Simulation summary

| Crystal | Space group | System | Theory | Remark | Result |
|---|---|---|---|---|---|
| IrCo2Ni | P4/mmm | at 8 GPa | DFT (PBE) | - | mean density of states in a window of roughly ±0.2 eV centred on EF 1.506 states/eV per atom; ⟨vF⟩ 2.617 10⁵ m/s; spin polarisation near the Fermi level -32.47 %; largest local spin magnetic moment μ_spin 1.455 μ_B |
| InAs (indium arsenide) | P4/nmm | - | r2SCAN+rVV10 | doubtful | mean density of states in a window of roughly ±0.2 eV centred on EF 0.208 states/eV per atom; ⟨vF⟩ 4.303 10⁵ m/s |
| Sr2Pd2Mg | C2/c | - | DFT-LDA | - | mean density of states in a window of roughly ±0.2 eV centred on EF 0.423 states/eV per atom |
| Co2FeAl | Fm-3m | on the lattice of Co2FeSi | DFT (PBE) | doubtful | mean density of states in a window of roughly ±0.2 eV centred on EF 0.264 states/eV per atom; spin polarisation near the Fermi level 59.00 % |
| Fe2Ni | I4/mmm | - | DFT (PBE) | - | mean density of states in a window of roughly ±0.2 eV centred on EF 0.751 states/eV per atom; ⟨vF⟩ 3.795 10⁵ m/s; spin polarisation near the Fermi level -33.92 %; largest local spin magnetic moment μ_spin 2.481 μ_B |
| rutile NbO2 | P42/mnm | - | DFT (r2SCAN) | - | mean density of states in a window of roughly ±0.2 eV centred on EF 0.453 states/eV per atom |
| rutile-type tungsten dioxide | - | - | DFT-LDA | - | mean density of states in a window of roughly ±0.2 eV centred on EF 0.267 states/eV per atom |
| Sb2RuFeO6 | C2/m | at a pressure of 10 GPa | DFT (PBE) | - | mean density of states in a window of roughly ±0.2 eV centred on EF 0.679 states/eV per atom; spin polarisation near the Fermi level -45.15 % |
| VSnS3Se | P3m1 | -3.6% [1-100] uniaxial strain | DFT-LDA | - | mean density of states in a window of roughly ±0.2 eV centred on EF 0.377 states/eV per atom; spin polarisation near the Fermi level 69.03 %; largest local spin magnetic moment μ_spin 1.075 μ_B |
| Zr6FeTe2 | P-62m | [0001]–[11-20] shear strain: +2.25% | LAK | - | mean density of states in a window of roughly ±0.2 eV centred on EF 0.743 states/eV per atom |
| orthorhombic nickel germanide | Pnma | - | DFT (PBEsol) | - | mean density of states in a window of roughly ±0.2 eV centred on EF 0.323 states/eV per atom |
| Ba2BiTaO6 | P4/mmm | - | PW91 | - | mean density of states in a window of roughly ±0.2 eV centred on EF 0.093 states/eV per atom |
| AuAg2In3 | Amm2 | -1% [100] uniaxial strain | DFT-LDA | - | mean density of states in a window of roughly ±0.2 eV centred on EF 0.296 states/eV per atom; elastic strain energy 0.507 meV/atom; stress along the uniaxial loading direction (positive for tension) -0.675 GPa |
| MgTl2C2 | P-3m1 | - | revPBE | - | mean density of states in a window of roughly ±0.2 eV centred on EF 0.343 states/eV per atom |
| MnFeNi | Imm2 | ε_biax = -1.2% in the (001) plane | vdW-DF-cx | doubtful: the average over energy may be far from the value at the Fermi level itself, and can even change the other way | mean density of states in a window of roughly ±0.2 eV centred on EF 1.436 states/eV per atom |
| SrCuOS | Pm | -1% [100] uniaxial strain | DFT-LDA | - | mean density of states in a window of roughly ±0.2 eV centred on EF 0.361 states/eV per atom; elastic strain energy 0.233 meV/atom; stress along the uniaxial loading direction (positive for tension) -0.436 GPa |